DFT results

LC-ωPBE-D3(BJ)/SMD//B3LYP-D4 with no outer waters and a literature proton hydration energy gives the equilibrium HSO4⁻(aq) ⇌ SO4²⁻(aq) + H⁺(aq) (ligand, in any protonation state: sulfate) (remark: the same calculation in ωB97M-V/SMD missed its lab check; the method's mean absolute error on like measurements is 3.8 log units) a −log₁₀ K_a (T = 25 °C) of 8.3.
r2SCAN+rVV10 gives ZrCp(NMe2)3 adsorbed on hydroxylated anatase TiO2(001), with 4.7 terminal OH per nm² (adsorbed as the whole molecule, 0.78 per square nanometre) (remark: the real surface's reconstruction is left out; at best metastable, as a reacted form is lower in r2SCAN+rVV10) a surface deformation energy of 0.85 eV, an adsorbate distortion energy of 0.90 eV, an adsorbate-surface interaction energy E_int at the adsorbed geometry of -2.89 eV and a change in nonlocal dispersion energy on adsorption of -0.82 eV.
CCSD(T)//ωB97X-D3(BJ) predicts that the GaH2 + H⁺ + 2e⁻ channel in the electron ionization of gas-phase GaH3 (remark: not checked against measurements) has a thermochemical threshold at 0 K of 17.04 eV.
PBEsol gives polar orthorhombic (Pca21) Hf0.5Zr0.5O2 with Ce on 6.25% of the cation sites (film orientation (111), biaxial strain -3%, one Hf15Zr15Ce2O64 SQS, switching path: uniform, polar ↔ spacer layer swap) (remark: the same calculation in r2SCAN+rVV10 missed its lab check; real films switch at far lower fields) a forward-switching intrinsic E_c, from the steepest gradient of the energy–polarization path of 7.1 MV/cm and a theoretical intrinsic coercivity from the steepest slope of the polarization-reversal path, backward of 7.8 MV/cm.